orthorhombic tritantalum pentanitride by r2SCAN shifted to the HSE06 gap => n∞ 2.92, optical permittivity ε_opt 8.53, refractive index at 589 nm 3.21, static electronic birefringence 0.079, birefringence at a wavelength of 589 nm 0.174, lowest photon energy with direct absorption coefficient α_dir ≥ 1 μm⁻¹ 2.48 eV
SrCa₂LaSe₄ (P2/m, #10) by r2SCAN+rVV10 => Re(ε) at 633 nm 2.8, optical dielectric constant (imaginary part, 633 nm) 0.69
BiSb₂ (Cm, #8) by r2SCAN+rVV10 => optical absorption per unit volume of a small spherical particle in water between 400 and 700 nm 6.8 μm²/μm³, optical absorption per unit volume of a small spherical particle in water between 700 and 1350 nm 2.1 μm²/μm³
Y₄AsS₃ (Pm-3m, #221) by r²SCAN => interband imaginary permittivity ε″ at 0.5 eV 25, interband imaginary permittivity ε″ at 0.75 eV 4.6, interband imaginary permittivity ε″ at 1 eV 2.3, interband imaginary permittivity ε″ at 1.25 eV 1.5, interband imaginary permittivity ε″ at 1.5 eV 1.2, interband imaginary permittivity ε″ at 2 eV 1.0